First-principles data

Q: What does GW (G0W0 from r²SCAN) give for Na2Bi2O2SSe (space group P4mm, #99)?
A: The theoretical Eg^dir is 2.409 eV.

Q: What does DFT (r2SCAN) give for Cu4InAl (space group C2/m)?
A: The theoretical E_gap is 0.00 eV.

Q: What does HLE17 give for Y2CoReCSi2 (space group Cm) (on the lattice of Y2CoMnCSi2)?
A: The average DOS within approximately ±0.2 eV of the Fermi level is 0.507 states/eV per atom.

Q: What does DD-r²SCANH give for Mn2SnSe4 (space group I-42m)?
A: The net magnetic moment μ is 0.00 μB per atom.